Task: estimate the r2SCAN ΔSCF result for the Auᵢ defect in diamond cubic silicon (charge +1, atom: Au with 6 Si at 2.45 to 2.46 Å, part of the defect) (remark: such values missed their lab check, which had only other elements; the reference defect: the ground state's spin is unsure; one k-point can split like atoms by about 0.3 eV; the frozen core may make Au's shifts too large).
Answer: Au 4f BE shift due to initial-state effects, relative to the Au-on-Si defect at q = -1 1.24 eV